DFT results

α-Al2O3 in R-3c, Y on Al's site next to Y on Al's site, charge -1, spin 1/2, about C1 symmetry, nucleus: Y with 7 O at 2.08 to 3.05 Å, part of the defect and with the most spin / HSE (remark: hardly checked against measurements for such a metal; the orbital term is left out, and may be large; the isotropic part lacks core polarization) / ⁸⁹Y hyperfine A-tensor eigenvalue of smallest magnitude: -71.5 MHz / intermediate-magnitude principal value of the ⁸⁹Y hyperfine tensor: -79.0 MHz / ⁸⁹Y HFC principal value (largest in magnitude): -97.4 MHz